Simulation summary

Within r2SCAN+rVV10, a single Co atom on freestanding graphene with a double vacancy (at the site with the largest binding energy) is found to have a distance from the sheet's mid-plane of 0.01 Å, a Bader charge of Co of 1.02 e and a shortest Co-C distance of 1.90 Å.
Within transition-state theory on optB88-vdW//r2SCAN+rVV10, the reaction BCl3 → BCl2* + Cl* on bare Si(100), with buckled dimers (p(2×2)) (1.18 nm² cell, gas at 10 Pa) (remark: r2SCAN+rVV10 missed its lab check on sticking probabilities; no saddle was found; the product can fall back, so it assumes a further step that takes 1 s) is found to have a log10 of the net rate per site in s⁻¹, ignoring competing reactions (150 °C) of 4.4, a log10 of the net rate per site in s⁻¹, ignoring competing reactions (250 °C) of 4.3, a log10 of the net rate per site in s⁻¹, ignoring competing reactions (350 °C) of 4.3 and a log10 of the net rate per site in s⁻¹, ignoring competing reactions (450 °C) of 3.4.